Computed values

[r2SCAN0] Cl2OZn2 (space group No. 70), +0.5% uniaxial strain along [001]: computed minimum direct band gap = 5.070 eV